Computed values

Formula	Space group	System	Theory	Remark	Result
wurtzite AlN	-	Mg_{Al}–Li_{Al} center, in its lowest form at each charge	HSE	the spin is unsure; not checked against measurements	relaxation volume ΔV_rel of the 0 charge state 9.3 Å³; biaxial strain coefficient of the formation energy, (001) plane, tensile strain positive, charge state q = 0 -242 meV/%; lowest slope of formation energy vs. tensile strain among defect orientations, uniaxial stress along [100], charge 0 -86 meV/%; strain derivative of the defect formation energy for uniaxial stress along [100] (tensile strain positive), charge state 0, maximum over defect orientations -85 meV/%
EtSH adsorbed on bare diamond(100), with symmetric dimers (2×1)	-	coverage 0.99 per nm², intact	r2SCAN+rVV10	a lower magnetic state wasn't used; at best metastable, as a reacted form is lower in r2SCAN+rVV10	length of the shortest adsorbate-to-surface S-C bond 2.36 Å; maximum adsorption-induced C–H bond length change 0.021 Å; maximum adsorption-induced S–C bond length change -0.020 Å
Zn2SnO4	P4122	Ti on Zn's site, on the 4a site with 6 O neighbours at a mean 2.13 Å	DD-RSH-CAM	a lower state may be missing; a further charge may be stable; this method missed its lab check	lower end of the stable charge-state range 0.00 e
Mo in place of one Ti atom 5.1 Å below the Si/Ti-terminated TiSi(210) surface	-	axes b < c < a	r2SCAN+rVV10 on rescaled rev-vdW-DF2 geometries	the same calculation in rev-vdW-DF2 missed its lab check on pure metals	formation energy of substitutional Mo on the Ti site (referenced to the elemental solids) 0.97 eV
Ge interstitial in a-AlN	-	charge +2, mean over cells' lowest sites	r²SCAN	a learned potential made the glass	net Bader charge of Ge 0.84 e; total spin moment M_tot 0.0 Bohr magnetons
InGaZnO4 (amorphous, low density, 5.24 g/cm³)	-	O atom (neighbours Ga at 1.75 Å (which has 3 O), Zn at 1.98 Å (5 O), Zn at 2.01 Å (4 O); 3.06 Å from the defect) at an O vacancy (charge +2; the missing O was bonded to 2 Ga and 1 Zn; nearest metals Ga at 2.3 Å, Ga at 2.8 Å, Zn at 3.4 Å and In at 4.0 Å), 1 eV broadening, energy scale calibrated to ZnO's measured peak	r2SCAN with a full core hole	not checked against measurements; a learned potential made the glass	O K-edge XANES peak height (absolute cross section, peak 1 of 4) 0.52 Mb; oxygen K-edge photoabsorption cross section at peak 2 of 4 0.84 Mb; O K-edge XANES peak cross-section (peak 3 of 4) 0.67 Mb; absolute height of the 4th of 4 oxygen K-edge XAS peaks 0.80 Mb
HfO2-on-SiO2 dielectric stack on the (001) surface of silicon	-	O atom (bonded to 3 Hf at 2.04 to 2.10 Å; 2.5 Å from the defect's centre; 3.3 Å into the amorphous HfO2 from the SiO2/HfO2 interface nearest the channel's upper face) at an O vacancy (charge 0; 1.1 Å into the amorphous HfO2 from the SiO2/HfO2 interface nearest the channel's upper face) in a stack	r2SCAN ΔSCF on HSE06 geometries	atoms' shifts narrowly missed their lab check; one small model of the interface; a final state kept from drawing electrons into an empty level; includes this model's interface dipole	O 1s BE shift vs. the mean BE inside defect-free a-SiO2 on the channel's top surface -1.61 eV
AlI3* → AlI2* + I* step on a NiAl(110) slab with Al/Ni termination and 3.0 Me-amd per nm² already adsorbed	-	1.64 nm² cell, Me-amd: N,N'-dimethylacetamidinate	harmonic transition-state theory on RPBE//rev-vdW-DF2	any barrier to entering the layer is left out; no saddle, as the path falls straight to the products; may be too fast, as any rise to the separated fragments isn't counted	base-10 logarithm of the reaction probability per incident gas molecule at 300 °C, if not blocked by the layer -33.3
β-Ga2O3	C2/m, monoclinic	Mg_{Ga} center, octahedral Ga site, charge -1	r2SCAN + T-matrix	not checked against measurements; the defect's scattering is probably a little low; a charged defect's resonance can depend on the cell's size	lowest resonance frequency in phonon scattering from the phase shifts, including broad resonances 5.8 THz
ZrC	Fm-3m, cubic	vacancy-assisted Y migration, on Zr's site, paired with a vacancy of Zr, rich limits set by the pure elements or spontaneous vacancies, ignoring other compounds	optB86b-vdW on r2SCAN geometries	the same calculation in r2SCAN missed its lab check; a lower path may be missing; diffusion in real samples may be far faster	Q with thermal equilibrium vacancies (Zr-rich limit) 11.85 eV; Q with thermal equilibrium vacancies (C-rich limit) 10.67 eV
Ru_5/SiO2(101) (α-cristobalite, 2.4 OSiMe3 nm⁻², 2.4 OH nm⁻²)	-	lowest heaped or upright form	r2SCAN+rVV10	may include a change of the surface itself; an atom lies within the surface	smallest Ru-Ru separation within the cluster 2.22 Å; minimum distance to surface H atoms 1.88 Å; net Bader charge of the cluster 0.17 e; Σm_Hirshfeld over the cluster atoms (spin only) 1.9 Bohr magnetons; binding energy of the cluster to the surface, relative to the free cluster in the same frozen geometry (positive if bound) 2.58 eV
Al2Pt	Fm-3m, cubic	fluorite-type structure, under a constant hydrostatic pressure of 4 GPa, in tension along [111], other stresses relaxed, stress and strain counted from the hydrostatic state	r²SCAN	past the first instability in r2SCAN	smallest platinum–aluminum separation at maximum stress between atoms that were neighbours at zero strain 2.51 Å; max. Pt-Al interatomic distance at max. stress (zero-strain neighbor list) 3.24 Å; smallest aluminum–aluminum separation at maximum stress between atoms that were neighbours at zero strain 2.92 Å; longest Al–Al bond length at peak stress (bonds as defined in the unstrained crystal) 3.35 Å
hexagonal La2O3	P-3m1	N on O's site next to Sr on La's site, charge +3, spin 1/2, on the O site with 4 La at a mean 2.39 Å, about C1 symmetry, nucleus: La with 6 O at 2.36 to 2.60 Å and 1 N at 2.68 Å, 2.68 Å from the atom with the most spin, mean of 2 alike	HSE	the isotropic part lacks core polarization	isotropic hyperfine constant a_iso of ¹³⁹La -11.3 MHz; ¹³⁹La dipolar hyperfine term A_dip (A∥ = A_iso + 2A_dip) 1.23 MHz
SiH2I adsorbed on Si-terminated CoSi2(111) precovered with 9.0 Cl per nm²	-	1.12 nm² cell	rev-vdW-DF2	the surface itself rearranges; the layer rearranges into a higher form than its reference, and a lower one may exist; may include a further rebuilding of the surface	q_Bader(ads) 0.09 e; work function shift upon adsorption -0.28 eV; highest harmonic vibrational frequency of the adsorbate 2237 cm-1
gaseous Cr(CO)5(N2)⁻	-	doublet, in loosely held pieces, anion of: pentacarbonyl(dinitrogen)chromium	ωB97X-D3(BJ)	-	Hirshfeld charge on Cr 0.13 e; spin population (Hirshfeld) of the chromium atom 0.33
an intermediate of the gas-phase ligand exchange ReCl5 + Al(CH3)3 → Re(CH3)Cl4 + Al(CH3)2Cl	-	triplet, with both the old and the new bonds	ωB97X-D3(BJ)	-	d(Al–Cl) for the bond formed by the reaction 2.25 Å; Mayer bond order for the aluminum–chlorine bond established in the course of the reaction 0.68
CdI2-type HfS2	-	Er_{Hf} center	r2SCAN+rVV10	-	Bader charge on Er for defect charge state q = -1 1.90 e
reaction RhCp(CO)2* → RhCp(CO)* + CO* on Rh(211) precovered with 7.9 NH per nm²	-	1.78 nm² cell	optB88-vdW//rev-vdW-DF2	the same calculation in rev-vdW-DF2 missed its lab check on clean surfaces' barriers; the barrier may be too high, as the path starts above the reactants' lowest state	apparent activation barrier, referenced to the gas-phase reactant -2.07 eV; ΔΔE_TS (covered − clean, each vs. gas phase) 2.40 eV
reaction Ti(CH3CH(CH3)O)* → TiO* + CH3CHCH3* on N/Ti-terminated TiN(100)	-	-	harmonic transition-state theory on optB88-vdW//rev-vdW-DF2	the same calculation in rev-vdW-DF2 missed its lab check on barriers	log10 k_fwd (s⁻¹) at 200 °C 5.8; log10 k_fwd (s⁻¹) at 300 °C 7.2; log10 k_fwd (s⁻¹) at 400 °C 8.2; log10(k_rev/s⁻¹) at 300 °C, per site at unit coverages 0.4
2H-stacked MoS2 (P63/mmc) in which germanium substitutes for 2.08% of the sulfur atoms (impurity density 7.7×10²⁰ cm⁻³)	-	bulk layered crystal, periodic array of neutral dopants, at the undoped r2SCAN+rVV10 lattice, site symmetry 3m	r2SCAN+rVV10	not checked against measurements	average first-shell distance around germanium 2.496 Å; off-site displacement of the germanium atom 0.12 Å; average nearest-neighbor distance of the replaced atom in the undoped crystal 2.405 Å
clean GaN(10-10) surface	-	C atom (bonded to H and 2 C, and to Ga of the surface) of intact adsorbed hexafluoroacetylacetone (enol), coverage 1.01 per nm²	r2SCAN on r2SCAN+rVV10 geometries	at best metastable, as a reacted form is lower	C Bader charge (ground state) -0.22 e; atoms-in-molecules (AIM) charge on C with the core vacancy present and its charge counted -1.22 e; extra electrons in the adsorbate's Bader volumes with the core hole relative to the ground state (overestimate of charge transfer) 0.37
indium zinc oxide (amorphous, 1 In per 2 Zn)	-	O atom (of a hydroxyl; neighbours Zn at 1.89 Å (which has 4 O), Zn at 1.94 Å (4 O), Zn at 2.05 Å (4 O); H at 1.060 Å; 1.06 Å from the defect) at interstitial H (charge +1; as a hydroxyl; nearest metals Zn at 2.4 Å, Zn at 2.4 Å, Zn at 2.5 Å, Zn at 2.6 Å and In at 2.6 Å)	LAK ΔSCF on r2SCAN geometries	a learned potential made the glass; without the cell's charged background, about 0.2 eV higher per unit of positive charge	O 1s core-level binding energy shift relative to the O average in the defect-free film 1.89 eV
ZrSiO4	I41/amd, tetragonal	La_{Zr}–La_{Zr} center, charge -1, spin 1/2, about Cs symmetry, nucleus: O with 1 Si at 1.60 Å, 1 Zr at 2.14 Å and 1 La at 2.53 Å, 2.44 Å from the atom with the most spin	HSE	-	¹⁷O principal hyperfine coupling constant (smallest in magnitude) 18.2 MHz; ¹⁷O HFC principal value Aii (second largest in magnitude) 19.1 MHz; principal component of A(¹⁷O) with the largest absolute value -77.1 MHz; core-polarisation term of the isotropic ¹⁷O HFCC 27.1 MHz
GaP	F-43m	In on Ga's site at the P core of the 90° Shockley partial, Burgers vector 1/6⟨112⟩, line along ⟨110⟩, glide plane (111), core structure: glide set, with the double-period reconstruction, one defect per 15.4 Å of line	r²SCAN	-	shortest interatomic distance to In at the core in charge state -2 2.55 Å; Löwdin charge on In at the dislocation core in charge state -2 0.32 e; distance from the dislocation core center to the most stable site, q = -2 0.6 Å; excess Voronoi volume of its most stable site in the clean dislocation core, for charge state -2 4.0 %
the gas-phase protolysis MoHCp(CO)3 + HCOOH → Mo(HCOO)Cp(CO)3 + H2	-	-	ωB97X-D3(BJ)	-	S(TS) − S(separated reactants) at 298 K and 1 bar on the singlet spin surface -166.0 J/(mol K); ZPE correction to the singlet barrier height measured from the isolated reactants -7.4 kJ mol⁻¹
antipolar orthorhombic (Pbca) HfO2 with Sn on 6.25% of the cation sites	-	clamped to the polar phase's (111) plane at +2% biaxial strain, in its own lowest orientation, one quasi-random Hf30Sn2O64 cell	r2SCAN+rVV10	not checked against measurements	ΔE vs. polar Pca21 film -1.7 meV per formula unit
MgO	Fm-3m, cubic	Sc_{Mg}–Ga_{Mg} center, charge +1, spin 1/2, about C2v symmetry, nucleus: Ga with 4 O at 2.02 to 2.17 Å, part of the defect and with the most spin	r2SCAN on HSE06 geometries	this charge is never the stable one	⁶⁹Ga quadrupole coupling constant -9.50 MHz; local spin population from Voronoi analysis 0.406 electrons
4H-SiC	-	P_{Si}–N_{C} center, 4H polytype, charge 0, Cs symmetry, local vibrational mode: the 2nd highest of 3, mostly of atoms other than the defect's P and N, in a phonon gap	RPBE at r2SCAN's lattice	its lab check passed, but had no case like this	mode frequency (harmonic) 690 cm-1
F⁻-induced Si-O bond rupture with NH4⁺ present in the Si(OH)F2-OSi(OH)3 cluster model of SiO2 in aqueous media	-	3 further explicit waters, etchant at 1 mol/L, its parts already together, associative path	PBE0-D3(BJ)/SMD//B3LYP-D4	this method missed its lab check	free energy of the pre-reaction complex with respect to the isolated reactants at 25 °C -12.9 kJ mol⁻¹; Gibbs free energy of the first transition state (Si-F bond formation) relative to the separated reactants at 25 °C 16.5 kJ mol⁻¹; Gibbs free energy at 25 °C of adduct intermediate Int1 referenced to the infinitely separated reactants -24.8 kJ mol⁻¹; free energy of the second transition state (formation of the Si–O bond) relative to the isolated reactants at 25 °C 20.5 kJ mol⁻¹; G(INT2, adduct) − G(separated reactants) at 25 °C 12.3 kJ mol⁻¹; Gibbs energy ΔG of transition state 3 (involving 3 hydrogen transfers) at 25 °C referenced to the reactants at infinite separation 41.0 kJ mol⁻¹
antipolar o-HfO2 (Pbca) with 6.25% of cation sites occupied by Al and 6.25% by Nb	-	clamped to the polar phase's (001) plane at -2% biaxial strain, in its own lowest orientation, one quasi-random Hf28Al2Nb2O64 cell	r2SCAN+rVV10	-	average Bader charge per Al atom 2.60 e; average Bader charge per Hf atom 2.73 e; average Bader charge per Nb atom 2.88 e; average Bader charge per O atom -1.36 e
WCl6/Si(100)-(2×1) with OH and H on opposite ends of each dimer and every OH on the same side of the row	-	coverage 0.85 per nm², intact	RPBE-D3//r2SCAN+rVV10	not checked against measurements; its spin isn't that in which it was relaxed; the gap nearly closes, so it's sensitive to the cell and method; the surface is metastable, as it has a lower form; at best metastable, as a reacted form is lower in r2SCAN+rVV10	binding energy to the surface (negative if bound) -0.75 eV
the gas-phase abstraction WOCl4 + GeH3 → WOCl3 + GeH3Cl	-	-	ωB97X-D3(BJ)	-	entropy of reaction at 298 K and 1 bar 30.7 J/(mol K); ΔZPE_rxn 6.3 kJ mol⁻¹